Calculations on OsK2Cl3Br3 (Fmm2, no. 42) with DFT-PBE yield a magnetic moment per atom of 0.22 μ_B/atom. Calculations on BiRuSr2O6 (P4/mmm, no. 123) (constrained to the Sr2RuNbO6 lattice) with DFT-PBE yield a magnetic moment per atom of 0.18 μ_B/atom. Calculations on CoGe (cobalt monogermanide) (R-3m, no. 166) ((11-20) plane strained biaxially by +0.5%) with DFT-PBEsol yield a magnetic moment per atom of 0.13 μ_B/atom. Calculations on MnFeCo2 (P2/m) with DFT-r2SCAN yield a magnetic moment per atom of 2.45 μ_B/atom. Calculations on gamma′-tetracobalt nitride ([001]–[110] shear strain: +2.25%) with DFT-PBEsol yield a magnetic moment per atom of 1.26 μ_B/atom. With DFT-r2SCAN, we obtain for Cr2OSI2 (Pmm2, no. 25) (pressurized to 2 GPa) a magnetic moment per atom of 1.00 μ_B/atom. Calculations on rhombohedral neodymium oxide fluoride ((0001) plane strained biaxially by -1.5%) with DFT-PBEsol yield a magnetic moment per atom of 1.00 μ_B/atom. With WC, we obtain for Al2Ni9Pd (P4/mmm, no. 123) a magnetic moment per atom of 0.23 μ_B/atom. With DFT-PBE, we obtain for FePt (Pm-3m, no. 221) (constrained to the CoFe lattice) a magnetic moment per atom of 1.45 μ_B/atom. Measurements on unstrained FePt (L1_0, P4/mmm) find a saturation moment per atom of 1.7 μB (approximate value, magnetometry). Calculations on Sr2MnNiO5 (Ima2) with PBE+U yield a magnetic moment per atom of 0.56 μ_B/atom. Calculations on CoPt2Ni (Cm) (-1% uniaxial strain along [100]) with DFT-PBE yield a magnetic moment per atom of 0.80 μ_B/atom. With DFT-r2SCAN, we obtain for GaFe2O4 (Imma, no. 74) a magnetic moment per atom of 0.05 μ_B/atom. Experiment gives GaFe2O4 (spinel, Fd-3m) a saturation moment per atom of 0.667 μB (slowly cooled). With DFT-PBEsol, we obtain for Fe2BiTiO6 (R3, no. 146) ((0001) plane strained biaxially by +4.5%) a magnetic moment per atom of 0.00 μ_B/atom. With DFT-PBEsol, we obtain for PdCoNi6 (R-3m) (at 20 GPa) a magnetic moment per atom of 0.64 μ_B/atom. Calculations on VFe2O3F3 (Pmn2_1, no. 31) with PBE+U yield a magnetic moment per atom of 0.00 μ_B/atom. With DFT-HSE06, we obtain for VZrN2 (P4/mmm, no. 123) a magnetic moment per atom of 0.51 μ_B/atom. Calculations on Mn2GdSb2 (P-3m1, no. 164) (pressurized to 6 GPa) with DFT-PBE yield a magnetic moment per atom of 2.56 μ_B/atom. With DFT-PBE, we obtain for MoFeSi2 (P2_1, no. 4) ([010]–[100] shear strain: +1.5%) a magnetic moment per atom of 0.17 μ_B/atom. Calculations on a 2D sheet of V2CO2 with DFT-PBEsol yield a magnetic moment per atom of 0.13 μ_B/atom. With DFT-HSE06, we obtain for Ru2CaSrO6 (P4/mmm, no. 123) (pressurized to 8 GPa) (remark: doubtful) a magnetic moment per atom of 0.40 μ_B/atom. With DFT-PBE, we obtain for SnNiLa2O6 (P2_1/c, no. 14) (+1.5% equibiaxial strain in (001), other strain components zero) a magnetic moment per atom of 0.20 μ_B/atom. Calculations on In3TiO6 (R3, no. 146) with DFT (LDA) yield a magnetic moment per atom of 0.00 μ_B/atom. Calculations on Ba3Mn2Se8 (R-3m) with DFT-PBE yield a magnetic moment per atom of 0.31 μ_B/atom. With DFT-PBEsol, we obtain for Fe3Pt2 (I4/mmm) a magnetic moment per atom of 1.71 μ_B/atom.